DD-PBE0 on HSE06 geometries run on β-Si3N4, C(N)-P(Si) pair, charge -1, spin 1/2, on the N site with 3 Si at a mean 1.74 Å, about Cs symmetry, nucleus: N with 1 P at 1.73 Å and 2 Si at 1.73 to 1.75 Å, 1.73 Å from the atom with the most spin (remark: this charge is never the stable one) finished: ¹⁴N isotropic hyperfine coupling constant = 10.3 MHz, axial part b of the ¹⁴N hyperfine interaction (A∥ = a_iso + 2b) = 0.71 MHz, e²Qq/h (¹⁴N) = -2.84 MHz, integrated spin magnetization in the atom's Voronoi volume = 0.020 electrons